Calculated properties

Calculations on Na3CuCl4 (I-42m) with GGA-PBEsol yield an ε(0) of 4.4. With r²SCAN, we obtain for hexagonal ordered LaCl$_{1.5}$I$_{1.5}$ (P-6) an ε(0) of 10.7. Calculations on monoclinic KNa$_2$POS$_3$ (Cm) ((001)-plane biaxial strain: +4.5%) with GGA-PBEsol yield an ε(0) of 8.2. Calculations on RbNaO (F-43m) with GGA-PBEsol yield an ε(0) of 10.7. With GGA-PBEsol, we obtain for rhombohedral Ca$_2$AuO$_2$Br (R-3m) ((0001)-plane biaxial strain: -1.5%) an ε(0) of 9.1. With r²SCAN, we obtain for Na2BaSiS4 (I-42m) an ε(0) of 9.4. With r2SCAN+D3(BJ)-ATM, we obtain for orthorhombic calcium thorium sulfide Ca$_2$ThS$_4$ (Cmmm) (uniaxially strained by -4.5% along [001], zero transverse strain) an ε(0) of 10.6. Calculations on hexagonal francium lutetium telluride FrLuTe$_2$ (P6$_3$/mmc) with r²SCAN yield an ε(0) of 12.0. With GGA-PBEsol, we obtain for triclinic ScBi$_2$SbS$_6$ (P1) (under uniaxial strain of -2.4% in the [001] direction) an ε(0) of 35.3. Calculations on rhombohedral magnesium gallium hafnium oxide MgGa$_2$HfO$_6$ (R3) with GGA-PBEsol yield an ε(0) of 15.9. Calculations on orthorhombic InVO$_4$ with GGA-PBEsol yield an ε(0) of 9.2. With r²SCAN, we obtain for monoclinic yttrium oxide Y$_2$O$_3$ (C2/m) an ε(0) of 18.8. Experiment gives Y2O3 (Ia-3) a static permittivity of 15 (approximate value). Calculations on tetragonal B$_2$PAs (I-42d) (uniaxially strained by -4.5% along [110], zero transverse strain) with r²SCAN (remark: doubtful) yield an ε(0) of 9.2. With r²SCAN, we obtain for tetragonal SiS2 (I-42d) an ε(0) of 7.1. With GGA-PBEsol, we obtain for tetragonal GaAl$_4$P$_2$As$_3$ (I-4m2) (under uniaxial strain of -0.75% in the [110] direction) an ε(0) of 11.6. Calculations on rhombohedral yttrium scandium oxide Y$_3$ScO$_6$ (R-3) (under uniaxial strain of -1% in the [11-20] direction) with GGA-PBEsol yield an ε(0) of 13.6. With r²SCAN, we obtain for triclinic NaLa$_2$TaS$_2$O$_4$ (P1) an ε(0) of 20.9. With GGA-PBEsol, we obtain for InGaAlBAs4 (I-4) (on the lattice of InGaAlBP4) (remark: doubtful) an ε(0) of 13.5. With GGA-PBEsol, we obtain for cubic intermetallic NbIrPb (F-43m) (remark: doubtful) an ε(0) of 34.5. Calculations on tetragonal zinc beryllium selenide ZnBeSe$_2$ (I-42d) (under +1.5% shear between [110] and [001]) with GGA-PBEsol yield an ε(0) of 9.2. Calculations on orthorhombic magnesium cadmium telluride MgCd$_2$Te$_3$ (Cmc2$_1$) (uniaxially strained by -2.25% along [001], zero transverse strain) with r²SCAN yield an ε(0) of 9.0. With GGA-PBEsol, we obtain for cubic CsAt (Pm-3m) an ε(0) of 8.0. With r²SCAN, we obtain for trigonal BiGaSeO$_6$ (P312) an ε(0) of 29.2. Calculations on tetragonal Ga$_2$S$_2$Te (I4$_1$md) (under uniaxial strain of +1.5% in the [100] direction) with GGA-PBEsol yield an ε(0) of 9.5.